First-principles data

* 180° polarization domain wall on (101̄0) in wurtzite-structure Ga₀.₈₇₀Sc₀.₁₃₀N, inversion domain boundary of zigzag IDB* type, one randomly generated alloy arrangement with 216 sites: r²SCAN on r²SCAN+rVV10 geometries (remark: not checked against measurements) γ_DW 260 mJ/m², average Peierls-type barrier for one-step motion of a flat domain wall 498 mJ/m²
* the 180° domain wall on (010) in polar orthorhombic (Pca21) ZrO2, with the tetragonal pattern kept and the polar layers in register, strained across the polar axis by 0% along a and +3% along b: r²SCAN+rVV10 (remark: not checked against measurements) γ_DW 258 mJ/m², barrier to translate the whole wall by one step with each O remaining in its original cation tetrahedron 21.1 mJ/m², critical field for rigid domain-wall motion at 0 K with oxygen remaining in its cation tetrahedron 1.7 MV/cm, change in polarization across the wall, with oxygen staying in its cation tetrahedron 97.5 μC cm⁻², excess thickness due to the domain wall 5 pm